Zn incorporated on the Al sublattice (Zn_Al) in cubic aluminum arsenide (charge -1, atom: As with 3 Al at 2.43 Å and 1 Zn at 2.46 Å, 2.5 Å from the defect) was studied in HSE06 ΔSCF on r2SCAN geometries (remark: such values missed their lab check; one k-point can split like atoms by about 0.3 eV), where its core-level As 3d binding-energy shift (relative to the perfect crystal) equals -0.64 eV.
A surface Co atom (bonded to 9 Co, and to C of the adsorbate; 0.1 Å above the adsorbate-free surface's top heavy atom; one of 3 alike) beside reacted COS (split into CO (on Co) and S (on Co)) on clean Co(0001) (coverage 1.19 per nm²) was studied in RPBE ΔSCF on r2SCAN+rVV10 geometries (remark: its lab check passed, but had no case like this; its calibration, in a metal, may not carry over; other products may be lower; about the mean of a spin-split line), where its core-level Co 2p3/2 binding energy (from the Fermi level, calibrated to one measured line) equals 778.17 eV.
Pb incorporated on the Ga sublattice (Pb_Ga) in beta-gallium oxide in C2/m (charge -1, on the Ga site with 6 O at 1.94 to 2.07 Å, atom: Ga with 6 O at 1.90 to 2.05 Å, 3.1 Å from the defect) was studied in HSE06 ΔSCF on r2SCAN geometries (remark: such values missed their lab check, which had only other elements), where its core-level Ga 2p binding-energy shift (relative to the same site in the perfect crystal) equals -0.50 eV and its core-level Ga 2p binding-energy shift (relative to the mean over Ga's sites in the perfect crystal) equals -0.54 eV.
Hf incorporated on the Ge sublattice (Hf_Ge) in alpha-quartz germanium dioxide in P3121 (charge 0, atom: O with 1 Ge at 1.73 Å and 1 Hf at 1.94 Å, 1.9 Å from the defect) was studied in r2SCAN ΔSCF (remark: such values missed their lab check), where its core-level O 1s binding-energy shift (relative to the perfect crystal) equals -0.68 eV, its initial-state part of the O 1s shift (relative to the perfect crystal) equals -0.59 eV and its final-state (screening) part of the O 1s shift (relative to the perfect crystal) equals -0.09 eV.
Within HSE06, a complex of an interstitial H atom and La incorporated on the Hf sublattice (H_i–La_Hf) in ferroelectric orthorhombic hafnium oxide (charge +1, spin 1/2, about C1 symmetry, nucleus: Hf with 7 O at 2.02 to 2.26 Å, 4.02 Å from the atom with the most spin) (remark: a lower, rearranged state exists; the electron may be partly the host's own; the isotropic part lacks core polarization) is found to have a principal ¹⁷⁷Hf hyperfine value (smallest in size) of 9.67 MHz, a principal ¹⁷⁷Hf hyperfine value (middle in size) of 9.99 MHz and a principal ¹⁷⁷Hf hyperfine value (largest in size) of 24.4 MHz.
Within r2SCAN, O vacancy near the amorphous ZrO2/amorphous SiO2 interface (5.7 Å into the amorphous ZrO2 from interface 2, at a site bonded to 3 Zr) (remark: one site in one model; the same calculation in HSE06 missed its lab check) is found to have an effective correlation energy U (charge 0) of 0.96 eV and an effective correlation energy U (charge -1) of 0.15 eV.
Within r2SCAN+rVV10, a vacuum-separated ZrO2 (001) slab containing 6 cation planes and constructed from the non-centrosymmetric orthorhombic structure (space group Pca2_1) (polar axis c, 1×2 cell, with 2 × (OH⁻ added on the positive face and H⁺ added on the negative face), doped with 2 In for Zr and 1 O vacancy per 53 Å² cell, dopants in the outermost cation layer at the polarization's positive face) (remark: this method missed its lab check; includes a lasting rearrangement of the host; includes a rearrangement of a face with the dopants in the middle) is found to have a segregation energy from the film's middle (negative if favorable) of -0.163 eV per In.
Al on Mg's site next to N on O's site in MgO in Fm-3m (in its lowest form at each charge) was studied in HSE06 (remark: the pair may not be bound; not checked against measurements), where its transition level above valence band (+2/+1) equals 0.54 eV, its pressure coefficient of the transition level's height above the valence band (+2/+1) equals -22 meV/GPa and its pressure coefficient of the transition level's depth below the conduction band (+2/+1) equals 86 meV/GPa.
Within r2SCAN with semicore states, an O atom (bonded to 1 In and 3 Ga at 1.89 to 2.45 Å) in a-In-Ga-O (cation ratio In:Ga = 1:2) (defect-free, quenched sample 7) (remark: such values missed their lab check; a learned potential made the glass) is found to have a quadrupole coupling C_Q of ¹⁷O of 3.31 MHz.
Within r2SCAN, non-polar orthorhombic (Pbcn) HfO2 with S on 3.12% of the anion sites (stress-free, Hf32O62S2 cell) (remark: not checked against measurements) is found to have a computed band gap (counting any defect levels) of 3.9 eV.
aqueous complex formation ([Sn(H2O)5]^2+ + C2H8N2 = [Sn(C2H9N2)(OH)(H2O)2]^2+ + 2 H2O) (ligand, in any protonation state: ethylenediamine) was studied in ωB97M-V/SMD//B3LYP-D4 with 12 explicit outer waters (remark: this method missed its lab check; the method's mean absolute error on like measurements is 2.5 log units; a structure keeps a stray imaginary mode), where its log10 of the binding constant at 25 °C equals 9.0 and its standard Gibbs energy of reaction at 25 °C equals -51.4 kJ/mol.
Within DD-RSH-CAM, Y incorporated on the Ti sublattice (Y_Ti) in rutile (titanium dioxide) (remark: this method missed its lab check) is found to have a transition level above valence band (+1/-1) of 0.93 eV and a transition level below conduction band (+1/-1) of 3.18 eV.
Within r2SCAN molecular dynamics, one impact of a neutral 50 eV Ar atom on β-Si3N4(0001), bare and reconstructed (incident at 75° from the normal, on a line that passes 1.55 Å from N 0.5 Å below the top and 1.64 Å from Si 0.9 Å below the top, slab at 0 K, depths below the host's highest atom, negative above it) (remark: one trajectory, not a mean) is found to have a kinetic energy of the slab (at 0.8 fs) of 0.00 eV, a kinetic energy of the slab (at 5 fs) of 0.00 eV, a kinetic energy of the slab (at 9.2 fs) of 0.00 eV, a kinetic energy of the slab (at 13.4 fs) of 0.00 eV, a kinetic energy of the slab (at 17.6 fs) of 0.00 eV and a kinetic energy of the slab (at 21.7 fs) of 0.00 eV.
Within G0W0@ωB97X-D3(BJ)//ωB97X-D3(BJ), gaseous Mo(CO)3(CNMe) (name: tricarbonyl(methyl isocyanide)molybdenum) (remark: not checked against measurements) is found to have a binding energy of occupied level 7 (counted from the highest, with levels of like energy grouped) of 14.3 eV, a binding energy of occupied level 8 (counted from the highest, with levels of like energy grouped) of 14.7 eV, a binding energy of occupied level 9 (counted from the highest, with levels of like energy grouped) of 14.9 eV, a binding energy of occupied level 10 (counted from the highest, with levels of like energy grouped) of 16.9 eV, a binding energy of occupied level 11 (counted from the highest, with levels of like energy grouped) of 17.4 eV and a binding energy of occupied level 12 (counted from the highest, with levels of like energy grouped) of 17.9 eV.
Within r2SCAN, an In atom (bonded to 5 O; 3.97 Å from the defect) at an O vacancy holding two H (charge 0; as two H on metals; the missing O was bonded to 4 In; nearest metals In at 2.1 Å, In at 2.2 Å, In at 2.5 Å, In at 2.5 Å and Ga at 3.6 Å) in amorphous indium gallium zinc oxide with an atomic ratio of In:Ga:Zn = 3:1:2 (remark: such values missed their lab check, which had only other elements; a learned potential made the glass) is found to have a quadrupole coupling C_Q of ¹¹⁵In of -210 MHz and a field-gradient asymmetry η of 0.54.
Within r2SCAN molecular dynamics, the recoil ejection of SO2 from the surface of monolayer of MoS2, then modified (S replaced by 2 O: 5.7 per nm²) (kick along the outward normal to the group SO2 as a whole, which has 2 S-O bonds to the surface and whose S lies 0.71 Å below the highest atom, 1.40 nm² cell at 0 K) (remark: not checked against measurements; may be off, as the trajectory didn't conserve energy well; the threshold for a recoil of one of its atoms alone could be quite different) is found to have a threshold recoil energy (at which the S leaves as SO3) of 1.65 eV.